First-principles data

When SiGe:O (F-43m, N_O = 7.3×10²⁰ cm⁻³, 3.12% of Si sites) (ordered alloy phase, neutral dopant superlattice, r2SCAN cell parameters of the undoped host, 3m symmetry at the dopant, SOC excluded) is calculated with r2SCAN (remark: not checked against measurements; another form is close in energy, and other methods may prefer it; one dopant per cell can't show mixed charge states), the number of free carriers per dopant atom in the host bands is 0.00. We ran RPBE//rev-vdW-DF2 on the reaction Ir(C2H4)2(acac)* + H* → Ir(C2H4)2* + Hacac* on Ir(211) (Hacac: acetylacetone (enol), acac: acetylacetonate) (remark: this method puts whole depositions too far uphill) and found that its reaction energy with each species adsorbed separately is -1.84 eV. When the reaction AsH3(g) + CH3* → AsH2* + CH4(g) (exchange with a surface group; the molecule's H atom bonds to the surface group's C atom, and the rest of the molecule stays on the surface) at a surface Ga atom on otherwise bare GaSb(110) (H on an adjacent Sb, 1.58 nm² surface cell) is calculated with r2SCAN+rVV10, the d(H–C) at the TS (bond formed) is 1.45 angstrom, the d(As–H) at the TS (bond cleaved) is 1.82 angstrom, the d(Ga–C) at the TS (bond cleaved) is 2.17 angstrom and the minimum possible magnitude of the imaginary frequency at the saddle point is 1183 cm^-1. When one Kr atom in Ga2O3 (amorphous) (at one cell's bottleneck, in a ring of 6 Ga and 6 O atoms, centred 1.16 Å from the nearest atom of the undisturbed glass, closest contact Kr to O 2.64 Å) is calculated with PBE0-D3(BJ) on r2SCAN+rVV10 geometries (remark: not checked against measurements; a learned potential made the glass; bonds of the glass change; a lower path may be missing), the energy barrier for permeation from the gas phase to the highest saddle point on the most favourable path through the glass is 5.69 eV and the energy barrier for diffusion along the easiest path through the glass (highest point minus lowest-energy site) is 5.17 eV. We ran LAK on r2SCAN geometries on a Zn atom (bonded to 4 O; 3.54 Å from the defect) at an O vacancy (charge +2; the missing O was bonded to 1 Ga and 2 Zn; nearest metals Zn at 1.7 Å, Ga at 2.6 Å, Zn at 3.1 Å, Zn at 3.2 Å and Ga at 3.3 Å) in Ga-Zn-O in the amorphous phase (Ga:Zn at. ratio 1:2) (remark: such values missed their lab check; a learned potential made the glass) and found that its C_Q(⁶⁷Zn) is 14.3 MHz. We ran RPBE//r2SCAN+rVV10 on the removal of one surface atom as CCl2(g) on diamond(111), with one H on each top C atom, after replacing 13.7 H per nm² by Cl (0.88 nm² cell) (remark: not checked against measurements; an upper bound; its electronic state is in doubt; this coverage is unstable against its neighbours, or a lower structure was missed) and found that its minimum removal energy over the sites sampled, any ligands coming from the surface is 1.47 eV. When a surface Zn atom (bonded to 4 O, and to O of the adsorbate; 1.4 Å below the adsorbate-free surface's top heavy atom) beside reacted acetic acid (split into C2H3O2 (on Zn) and H (on O)) on hydroxylated wurtzite ZnO(10-10) with 3.0 terminal OH, 3.0 bridging OH and 3.0 H2O per nm² (θ = 0.75 nm⁻²) is calculated with PBEsol ΔSCF on r2SCAN+rVV10 geometries (remark: other products may be lower), the Zn 2p3/2 CLS relative to the substrate component is 0.38 eV. When an Al atom (in AlCl2; bonded to 2 Cl, and to 2 O of the surface) of reacted AlCl3 (split into AlCl2 (on Hf and O) and Cl (on Hf)) on bare m-HfO2(001) surface (θ = 0.95 nm⁻²) is calculated with PBEsol ΔSCF on r2SCAN+rVV10 geometries (remark: not checked against measurements; the surface is metastable, as it has a lower form; other products may be lower), the shift in Al 2p3/2 core ionisation energy relative to aluminum attached to 3 Cl in AlCl3 gas is -3.11 eV. We ran HSE06 on the Ti-Si pair (Ti_Si–Si_C) in 4H-carborundum (P63mc) (4H polytype, charge +1, spin 1/2, on the quasi-cubic site of C and the quasi-cubic site of Si, about C3v symmetry, nucleus: Si with 4 C at 1.89 to 1.90 Å, 3.36 Å from the atom with the most spin) (remark: the isotropic part lacks core polarization) and found that its isotropic HFCC of ²⁹Si is -15.9 MHz and its axial spin-dipolar term b of the ²⁹Si A-tensor (A∥ = a_iso + 2b) is -0.34 MHz. We ran r2SCAN+rVV10 on the reaction O-SnMe(NMe2)2* + NH3 → O-SnMe(NH2)(NMe2)* + HNMe2 (co-reactant's ligand exchange; following O-H* + SnMe(NMe2)3 → O-SnMe(NMe2)2* + HNMe2; the grafted Sn is bonded to one O of the surface) on α-cristobalite SiO2(101) with 4.9 single silanols per nm² (1.63 nm² cell) and found that its highest occupied orbital energy E_HOMO of the unreacted slab (vacuum level at zero) is -5.52 eV, its vacuum-referenced LUMO level of the slab prior to the reaction is -1.29 eV and its change in outward dipole moment per cell from the initial surface to the transition state is 0.06 e Å. We ran r2SCAN on an In atom (bonded to 6 O; 3.01 Å from the defect) at interstitial H (charge -1; as a hydroxyl; nearest metals Ga at 2.5 Å, Zn at 2.7 Å, In at 2.7 Å, Ga at 3.0 Å and In at 3.0 Å) in a-InGaZnO (In:Ga:Zn = 1:4:1) (remark: not checked against measurements; a learned potential made the glass; it may ionize in a larger cell; metals trap two of the electrons, and in HSE06 such forms are almost never as stable as charge +1; includes a lasting rearrangement of the glass; without the cell's charged background, about 0.2 eV higher per unit of positive charge; with the core hole its sign may differ) and found that its initial-state ΔBE(In 1s) vs. the In mean in the defect-free film is -0.15 eV and its defect-induced initial-state shift in the In 1s binding energy of the same atom is -0.14 eV. When interstitial O at the asymmetric 52.2° grain boundary (3 -4 0)/(2 -11 10) (Σ75) in CsCl-type NiAl (site ranked 1 of 141 from the most stable by a learned potential, 0.81 solute atoms per nm²) is calculated with PBEsol (remark: not checked against measurements; counted from an added atom in the bulk, though it's lower there on a host's site; may depend on the cell's size), the segregation energy from an interstitial site in bulk NiAl (negative if bound) is -1.95 eV. When the aqueous cleavage of the Si-N bond of Si(OSiH3)3-NHSiH3 (a cluster model of silicon oxynitride) by H2F3⁻ (3 further explicit waters, etchant at 1 mol/L, associative path) is calculated with ωB97M-V/SMD//B3LYP-D4 (remark: this method missed its lab check), the relative free energy of the product complex (PC) at 25 °C, with the sum of the isolated reactants set to zero is -26.9 kJ mol⁻¹. When the band of the O-H stretch of OH bonded to three La (one mode per cell) at the reacting site after the step O-H* + O-HfCl3* → (O)2HfCl2* + HCl (earlier: HfCl4 binds at O-H and loses Cl as HCl) on hydroxyl-covered (0001) facet of hexagonal-phase La2O3 (10.0 OH/nm²) (simulation cell of 1.2 nm²) is calculated with r2SCAN+rVV10 (remark: not checked against measurements; one of several forms of this termination; the product may have lower forms), the I_IR per cell (E ⊥ surface) is 18 km/mol. When the gas-phase ion-pair formation e⁻ + Sc(vinyl)3 → Sc(vinyl)2⁺ + C2H3⁻ + e⁻ is calculated with ωB97M-V//ωB97X-D3(BJ) (remark: not checked against measurements), the 0 K thermochemical threshold energy is 8.43 eV. When SiH3SiH2SiH2 on Si-terminated NbSi2(10-12) with 5.2 I atoms per nm² preadsorbed (A = 1.53 nm²) is calculated with rev-vdW-DF2 (remark: the layer rearranges into a higher form than its reference, and a lower one may exist), the Bader net charge Q_ads is -0.11 e, the work function shift upon adsorption is 0.08 eV and the largest harmonic frequency of the adsorbed species is 2174 cm^-1.